{"compound": "cubic RhGa", "space_group": "Pm-3m", "system": "on the lattice of CoGa", "method": "r2SCAN", "calculated E_gap [eV]": 0.0}
{"compound": "Hf2Zr3NbN6", "space_group": "P-62m", "method": "PBEsol", "calculated E_gap [eV]": 0.0}